{"formula": "Ta 4-mer on Si(111) with a complete CH3 termination of one CH3 on every top Si atom", "case": "most stable structure located, not reacted with the substrate", "xc": "PBEsol", "remark": "the same calculation in r2SCAN+rVV10 missed its lab check; rests on an intact structure that is metastable against reacting with the surface", "energy per atom relative to the bulk metal [eV]": 3.91, "binding energy per atom against free atoms (positive if bound) [eV]": 5.02, "energy to split into adsorbed clusters of 2 and 2 atoms [eV]": 6.51}
{"formula": "a 3-atom Ta cluster on bare TiN(111), ending in Ti", "case": "lowest form found, unreacted with the surface", "xc": "r²SCAN+rVV10", "remark": "this method missed its lab check; the slab's magnetism may be an artefact", "energy per atom relative to the bulk metal [eV]": 1.33, "binding energy per atom against free atoms (positive if bound) [eV]": 6.97}
{"formula": "Ti3 cluster on defective freestanding 1L-MoS2, with 1 of every 16 top-face S atoms missing", "case": "most stable structure located, not reacted with the substrate", "xc": "rev-vdW-DF2", "remark": "the same calculation in r2SCAN+rVV10 missed its lab check; the flat form isn't level", "energy per atom relative to the bulk metal [eV]": 1.15, "binding energy per atom against free atoms (positive if bound) [eV]": 4.23}
{"formula": "Mo_5 cluster on the clean m-HfO2(-111) surface", "case": "most stable structure located, not reacted with the substrate", "xc": "rev-vdW-DF2", "remark": "the same calculation in r2SCAN+rVV10 missed its lab check", "energy per atom relative to the bulk metal [eV]": 2.37, "binding energy per atom against free atoms (positive if bound) [eV]": 4.39, "energy to split into adsorbed clusters of 3 and 2 atoms [eV]": 2.99}
{"formula": "Ni_3 on α-cristobalite SiO2(101) with 4.9 F/nm²", "case": "most stable structure located, not reacted with the substrate", "xc": "r²SCAN+rVV10", "remark": "this method missed its lab check; an atom lies within the surface; rests on an intact structure that is metastable against reacting with the surface", "energy per atom relative to the bulk metal [eV]": 2.80, "binding energy per atom against free atoms (positive if bound) [eV]": 2.05}